Task: estimate the HSE06 ΔSCF result for a Ge atom (bonded to 3 Si at 2.39 to 2.47 Å; 2.1 Å from the defect's centre; 7.4 Å into the Si0.75Ge0.25 from the interface) at a Ge vacancy (charge -1; spin moment 1 μB; 6.3 Å into the Si0.75Ge0.25 from the interface) in a stack of SiO2 on (001)-oriented Si0.75Ge0.25 strained to match the silicon lattice (remark: atoms' shifts narrowly missed their lab check; one small model of the interface; the alloy is an ordered stand-in; the mean of any spin-split line).
Answer: Ge 2p XPS chemical shift relative to the average binding energy inside defect-free Si0.75Ge0.25 -0.84 eV